Simulation summary

HISS predicts that ordered In0.6Ga0.4P0.4As0.6 (space group Cm) has a theoretical minimum direct band gap of 1.324 eV and a hole effective mass (harmonic mean over directions) of 0.167 m_0.

HLE16 predicts that an In2SbBi(110) slab (space group I-42d) (7.0 Å slab) has a theoretical minimum direct band gap of 0.822 eV.

HSE06 hybrid DFT predicts that an ordered In0.5Ga0.5As0.25Sb0.75(11-20) slab (space group P3m1) (4.4 Å slab) has a theoretical minimum direct band gap of 2.057 eV.

DFT (PBEsol) predicts that the (001) surface of Zn2WO4 (space group C2/c) (4.3 Å film) (remark: doubtful: the cells may differ in a second way, such as a distortion that only some of them made, so their differences needn't come from the stated change) has a theoretical minimum direct band gap of 1.099 eV.

HLE16 predicts that an ordered Sr0.2Ca0.8O(010) slab (space group C2/m) (3.4 Å slab) has a theoretical minimum direct band gap of 3.245 eV.

r2SCAN meta-GGA gives ordered Mg0.5Cd0.25Hg0.25Se (space group Cm) a theoretical minimum direct band gap of 1.408 eV.

HISS+SOC gives a Cd2Rb3Cl7(100) slab (space group I4/mmm) (7.8 Å slab) a theoretical minimum direct band gap of 5.163 eV.

HISS+SOC predicts that a scandium tantalate(100) slab (space group Pmn21) (3.9 Å slab) has a theoretical minimum direct band gap of 7.158 eV.

r2SCAN meta-GGA gives an In4RbI5(110) slab (space group I4/m) (7.7 Å slab) a theoretical minimum direct band gap of 2.789 eV.

r²SCAN+D3(BJ) gives a freestanding sheet of PtLaI (space group P-3m1) (thickness of 2 layers) a theoretical minimum direct band gap of 1.428 eV.

HISS gives an AlGa2B2P5(010) slab (space group Cm) (5.3 Å slab) a theoretical minimum direct band gap of 1.046 eV.

HSE06 hybrid DFT gives a Cu2YLaO4(11-20) slab (space group P-3m1) (3.7 Å slab) a theoretical minimum direct band gap of 3.746 eV.